First-principles data

Q: What does PBEsol give for the (11-20) surface of Nb4AlSiC2 [P-6m2] (6.3 Å film)?
A: The N(E) within ~0.2 eV of EF is 0.644 states/eV per atom.

Task: estimate the r2SCAN result for the (010) surface of barium iridium oxide Ba6IrO2 [C2/m] (4.4 Å film).
Answer: N(E) within ~0.2 eV of EF 0.693 states/eV per atom

Task: estimate the TM result for MoCoNi2 intermetallic [Cmcm].
Answer: N(E) within ~0.2 eV of EF 0.878 states/eV per atom

Task: estimate the r2SCAN+D3(BJ) result for a sheet of NbMoS4 [Cm] (1 layer).
Answer: N(E) within ~0.2 eV of EF 0.452 states/eV per atom

Task: estimate the LDA result for the (010) surface of tungsten arsenide WAs2 [C2/m] (4.9 Å film).
Answer: N(E) within ~0.2 eV of EF 0.491 states/eV per atom

Task: estimate the PBEsol result for MgRuIn2 [Cmcm].
Answer: N(E) within ~0.2 eV of EF 0.326 states/eV per atom, arithmetic mean of the Voigt and Reuss shear moduli 39.42 GPa, aggregate Young's modulus Y (VRH) 102.9 GPa, isotropic Poisson ratio (VRH) 0.305, longitudinal acoustic velocity (polycrystalline average) 4.286 km s⁻¹ and transverse elastic wave velocity in the polycrystal 2.269 km s⁻¹

Q: What does PBEsol give for the (100) surface of lanthanum palladium manganese germanide LaPdMnGe2 [I-4m2] (4.2 Å film)?
A: The N(E) within ~0.2 eV of EF is 0.874 states/eV per atom, the spin polarization around the Fermi energy is -14.65 % and the largest local spin magnetic moment μ_spin is 3.326 μ_B.

Q: What does HLE17 give for Ta4Ir intermetallic [I4/m]?
A: The N(E) within ~0.2 eV of EF is 0.650 states/eV per atom.

Q: What does r2SCAN give for Ca2AuGa [Amm2]?
A: The N(E) within ~0.2 eV of EF is 0.771 states/eV per atom and the mean Fermi speed is 4.435 10⁵ m/s.

Task: estimate the HSE06 result for a film, in (100) orientation, of PdAg3 intermetallic (about 12 Å thick ({0001} on the underlying hexagonal axes), with Li for the outermost Ag).
Answer: N(E) within ~0.2 eV of EF 0.213 states/eV per atom

Task: estimate the HISS result for a film, in (110) orientation, of TaRh2Al intermetallic (about 10 Å thick, with Ga for the outermost Al).
Answer: N(E) within ~0.2 eV of EF 0.500 states/eV per atom

Task: estimate the r2SCAN result for the (101) surface of Sr2Cu intermetallic [I4/mmm] (11.0 Å film).
Answer: N(E) within ~0.2 eV of EF 0.807 states/eV per atom

Q: What does TM give for the (0001) surface of WNi3 intermetallic [P63/mmc] (4.2 Å film)?
A: The N(E) within ~0.2 eV of EF is 0.730 states/eV per atom.

Task: estimate the rMS-RPBEl result for the (010) surface of MnIr5 [Cmmm] (22.7 Å film).
Answer: N(E) within ~0.2 eV of EF 0.939 states/eV per atom, spin polarization around the Fermi energy 24.20 % and largest local spin magnetic moment μ_spin 2.793 μ_B

Q: What does HISS give for AgAl [P4/mmm]?
A: The N(E) within ~0.2 eV of EF is 0.294 states/eV per atom.

Task: estimate the LDA result for HfPtPdCu intermetallic [I-4m2].
Answer: N(E) within ~0.2 eV of EF 0.370 states/eV per atom and mean Fermi speed 5.473 10⁵ m/s

Task: estimate the PBEsol result for the (10-10) surface of Zr6CO2 [P-31m] (4.9 Å film).
Answer: N(E) within ~0.2 eV of EF 0.937 states/eV per atom

Q: What does HSE06 give for the (11-20) surface of SrNiAl2 intermetallic [R3m] (4.2 Å film) (remark: doubtful)?
A: The N(E) within ~0.2 eV of EF is 0.655 states/eV per atom.

Task: estimate the r2SCAN result for the (11-20) surface of Ta7Mo intermetallic [R-3m] (9.2 Å film).
Answer: N(E) within ~0.2 eV of EF 1.075 states/eV per atom

Task: estimate the r2SCAN-L result for the (110) surface of YZrCo2 intermetallic [P4/mmm] (9.0 Å film).
Answer: N(E) within ~0.2 eV of EF 0.842 states/eV per atom

Q: What does LDA give for the (110) surface of lanthanum antimonide LaSb [P4/mmm] (14.6 Å film) (remark: doubtful)?
A: The N(E) within ~0.2 eV of EF is 0.488 states/eV per atom.

Q: What does r2SCAN+SOC give for the copper hafnium phosphide CuHfP2 [P4/nmm]?
A: The N(E) within ~0.2 eV of EF is 0.285 states/eV per atom.

Task: estimate the r2SCAN result for Heusler ZrNi2In(110) [Fm-3m] (8.8 Å film).
Answer: N(E) within ~0.2 eV of EF 0.665 states/eV per atom

Q: What does PBEsol give for a (001) film of Tm (about 8 Å thick) (remark: doubtful)?
A: The N(E) within ~0.2 eV of EF is 11.28 states/eV per atom, the spin polarization around the Fermi energy is -29.27 % and the largest local spin magnetic moment μ_spin is 1.288 μ_B.